DFT results

| crystal | symmetry | functional | remark | mixing enthalpy with respect to F-43m ZnTe and F-43m HgTe [meV per atom] |
|---|---|---|---|---|
| ordered Zn0.5Hg0.5Te | P-4m2 | DFT-HSE06 | doubtful: it includes the strain energy of another functional's geometry | 10.47 |
| ordered Zn0.75Hg0.25Te | P-43m | Stillinger-Weber (force field) | - | 5.955 |